1. Pb₂CdI₆ (C2/m, no. 12): MS0 (remark: doubtful: it includes the strain energy of another functional's geometry) formation enthalpy -0.71 eV/atom
2. Ra₄Ba₂As₃I₃ (P-1, no. 2): PBEsol formation enthalpy -1.47 eV/atom
3. W2TiB2 (P4/mbm): SevenNet-0 (machine-learned potential) formation enthalpy -0.61 eV/atom
4. SnIrHf (F-43m, no. 216): PBEsol formation enthalpy -0.72 eV/atom
5. BiNaSSe (R3m, no. 160): SCAN+rVV10 formation enthalpy -0.81 eV/atom
6. NbTaCa₄N₆ (C2, no. 5): HSE06 formation enthalpy -1.26 eV/atom
7. WAlO4 (P21/c): BEEF-vdW formation enthalpy -2.37 eV/atom
8. Ru2Ga3 (I4/mmm): rev-vdW-DF2 formation enthalpy -0.28 eV/atom